Calculated properties

Sc2Se [P6_3/mmc], (10-10) slab, 9.2 Å thick film | PET-OMat-S (machine-learned potential) | surface formation energy 1.04 J m⁻²
Ag5In2Sn2 [P-1], (001) surface, 11.2 Å film | r2SCAN (remark: doubtful: it includes the strain energy of another functional's geometry) | surface formation energy 0.66 J m⁻²
Li2CaAg2As2 [R-3m], (10-11) slab, 11.2 Å thick film | HSE06 (remark: doubtful: it includes the strain energy of another functional's geometry) | surface formation energy 0.81 J m⁻²
WPt3 [P6_3/mmc], (0001) slab, 9.2 Å thick film | LDA (remark: doubtful: it includes the strain energy of another functional's geometry) | surface formation energy 2.47 J m⁻²